Calculated properties

the B adatom on the mixed Ni/Si-terminated NiSi(010) surface (b < a < c setting, B coverage 1.7 nm⁻², lowest-energy site) was studied in rev-vdW-DF2, where its lowest of the three vibrational frequencies of B (host atoms fixed) equals 323 cm-1, its wavenumber ν̃ of the second highest of three localised boron vibrations in a static lattice equals 384 cm-1 and its B vib. freq. (fixed host, max. of 3 modes) equals 770 cm-1.